DFT results

* aminated monoclinic HfO2(001) (bridging NH2: 3.8 nm⁻², bridging OH: 3.8 nm⁻²), surface Hf atom (bonded to 5 O and N, and to N of the adsorbate; 1.2 Å below the adsorbate-free surface's top heavy atom) beside intact adsorbed aniline, 0.95 nm⁻² coverage: HSE06 ΔSCF on r²SCAN+rVV10 geometries (remark: its lab check passed, but had no case like this; the surface is metastable, as it has a lower form; less sure for a transition metal in a compound) ΔBE(Hf 4f7/2) vs. the substrate peak -0.22 eV